Calculated properties

Task: estimate the r2SCAN+rVV10 result for one CH4 molecule in amorphous SiO2 (low density) (at the minimum-energy site of one simulation cell, centre 3.2 Å from the closest atom of the guest-free glass, closest contact H···O = 2.68 Å) (remark: not checked against measurements; the glass is a bond-switching model).
Answer: solution energy (relative to the free gas, negative if bound) -0.30 eV and E_sol(with ZPE) − E_sol(without ZPE) 0.05 eV

Task: estimate the PBEsol on r2SCAN geometries result for the Ti_W defect in tungsten hemicarbide (W2C) (space group #162) (rich limits from the elemental reference phases or the onset of spontaneous vacancy formation, neglecting secondary compound phases) (remark: not checked against measurements).
Answer: Ti impurity formation energy in the W-rich limit, referenced to bulk Ti -1.86 eV and Ti impurity formation energy in the C-rich limit, referenced to bulk Ti -1.97 eV

Q: What does DFT (r2SCAN) give for an Hf atom dissolved interstitially in amorphous TiN (largest interstitial voids as initial sites, relaxed, arithmetic mean over sites) (remark: not checked against measurements; a learned potential made the glass; the glass settled further at some sites)?
A: The E_sol (ref. bulk Hf) is -0.86 eV.

Q: What does rev-vdW-DF2 on r2SCAN+rVV10 geometries give for one N2 molecule in fluorosilicate glass (SiOF) with 7% F (modelled as Si36F8O68) (at one cell's lowest site, centred 3.11 Å from the nearest atom of the undisturbed glass, closest contact N to F 3.07 Å) (remark: not checked against measurements; the glass is a bond-switching model)?
A: The solution energy (relative to the free gas, negative if bound) is -0.28 eV.

Q: What does r2SCAN+rVV10 on r2SCAN geometries give for an Sb atom dissolved interstitially in amorphous Si3N4 (charge state +1, EF at midgap, averaged over the lowest-energy site of each cell) (remark: not checked against measurements; a learned potential made the glass; the guest binds to a flaw of the glass in some cells)?
A: The E_sol (ref. bulk Sb) is 3.21 eV and the E_sol vs. isolated Sb atom is 0.42 eV.

Task: estimate the r2SCAN on r2SCAN+rVV10 geometries result for one H2O molecule in porous OSG (SiCOH) network of composition Si27C18O45H54 with three Si atoms for every two methyl groups (at the minimum-energy site of one simulation cell, centre 2.77 Å from the closest atom of the guest-free glass, closest contact H···O = 2.15 Å) (remark: not checked against measurements; the glass is a bond-switching model).
Answer: solution energy (relative to the free gas, negative if bound) -0.33 eV

Task: estimate the optB86b-vdW on r2SCAN geometries result for the Pt_W defect in tungsten silicide (WSi2) (space group #139) (rich limits from the elemental reference phases or the onset of spontaneous vacancy formation, neglecting secondary compound phases) (remark: not checked against measurements; may not be converged with the cell's size).
Answer: Pt impurity formation energy in the W-rich limit, referenced to bulk Pt 1.85 eV and Pt impurity formation energy in the Si-rich limit, referenced to bulk Pt 0.93 eV

Q: What does RPBE on rescaled r2SCAN geometries give for the O_i defect in ruthenium monoaluminide (RuAl) (space group #221) (lowest-energy site, O coordinated by 2 Al and 4 Ru, relative to gas-phase O2) (remark: not checked against measurements)?
A: The E_sol (no ZPE) is -0.28 eV and the solution energy E_sol with r²SCAN ZPE is -0.23 eV.

Task: estimate the HSE06 on r2SCAN geometries result for an extra Mo atom in amorphous SiOₓ with x = 1.5 (charge +1, Fermi level at mid-gap, mean over cells' lowest sites) (remark: not checked against measurements; the glass is a bond-switching model; the glass settled further in some cells).
Answer: E_sol vs. isolated Mo atom -1.11 eV

Q: What does RPBE on r2SCAN geometries give for the Mg_Al defect in nickel monoaluminide (NiAl) (space group #221) (remark: not checked against measurements)?
A: The Mg impurity formation energy, referenced to bulk Mg and bulk Al is 0.91 eV.

Q: What does r2SCAN+rVV10 give for one HCl molecule in a-Si4O5N2 (at the minimum-energy site of one simulation cell, centre 2.72 Å from the closest atom of the guest-free glass, closest contact H···O = 2.23 Å) (remark: not checked against measurements; a learned potential made the glass; for the intact gas, which may also react with the glass)?
A: The solution energy (relative to the free gas, negative if bound) is -0.20 eV and the E_sol(with ZPE) − E_sol(without ZPE) is 0.06 eV.

Q: What does RPBE on r2SCAN geometries give for the In_Si defect in nickel monosilicide (NiSi) (space group #62) (remark: not checked against measurements)?
A: The In impurity formation energy, referenced to bulk In and bulk Si is 1.33 eV.